Crystal & Symmetry & System & Method & BTE-predicted c-direction phonon thermal conductivity κ$_{ph}$ at 300 K in HSE06 [W/m·K] \\
\hline
Mg$_2$HgZn$_2$Se$_5$ & I-4m2 & temperature: 300 & hybrid DFT (HSE06) & 1.30 \\
Ag$_2$HgGeS$_4$ & Pc & temperature: 300 & hybrid DFT (HSE06) & 0.53 \\
Ho3CoO6 & R-3 & temperature: 300 & hybrid DFT (HSE06) & 8.97 \\
Ca$_2$Y$_2$O$_5$ & Cmce & temperature: 300 & hybrid DFT (HSE06) & 3.26 \\